Computed values

rhombohedral strontium molybdenum oxide Sr3MoO6 [R-3] by r2SCAN meta-GGA => average Sr Bader charge 1.61 e, average Mo Bader charge 2.88 e, average O Bader charge -1.28 e
triclinic Rb2O2F6 [P1] by r²SCAN shifted to the HSE06 gap => optical absorption edge at 1 μm⁻¹ (direct transitions only) 2.85 eV, calculated absorption edge offset above E_g 0.00 eV, optical absorption edge at 10 μm⁻¹ (direct transitions only) 2.89 eV, α_direct at λ = 589 nm 0.00 per μm, η_max of an ideal 0.5 μm thick solar cell (direct transitions only) 6.4 %
tetragonal barium strontium iron oxide BaSr4Fe5O15 [P4/mmm] by r²SCAN+U => electric field gradient V_zz at Ba 1.45 ×10²¹ V/m², EFG asymmetry (Ba) 0.00, abs(C_Q) for Ba 8.25 MHz, highest ν_NQR(Ba) 4.12 MHz
BaCu2SiSeS3 [P1] by r2SCAN meta-GGA => electron effective mass 0.42 mₑ
triclinic C6H5N2Cl [P-1] by r²SCAN+rVV10 => effective hole mass 14° away from the [1−1−1] direction 4.5 mₑ, effective hole mass 20° away from the [11−1] direction 20 mₑ, effective hole mass 12° away from the [1−11] direction 25 mₑ
tetragonal calcium ruthenium palladium nitride Ca2RuPdN [P4/mmm] by r2SCAN meta-GGA => R(450 nm) 45 %, R(550 nm) 60 %, R(633 nm) 69 %, R(650 nm) 70 %
rhombohedral intermetallic Mg4AuGa [R-3m] by r2SCAN meta-GGA => n(Au 5d) per atom summed over filled states 9.8, centre of gravity of the occupied Au 5d states with respect to the Fermi energy -5.09 eV, n(Ga 4s) per atom summed over filled states 1.7, centre of gravity of the occupied Ga 4s states with respect to the Fermi energy -6.29 eV, n(Ga 4p) per atom summed over filled states 3.9, centre of gravity of the occupied Ga 4p states with respect to the Fermi energy -1.84 eV
filled skutterudite Fe4LaSb12 by r2SCAN meta-GGA => n(La 5d) per atom summed over filled states 2.2, centre of gravity of the occupied La 5d states with respect to the Fermi energy -3.38 eV, n(La 4f) per atom summed over filled states 0.3, centre of gravity of the occupied La 4f states with respect to the Fermi energy -1.51 eV, n(Fe 3d) per atom summed over filled states 7.1, centre of gravity of the occupied Fe 3d states with respect to the Fermi energy -1.65 eV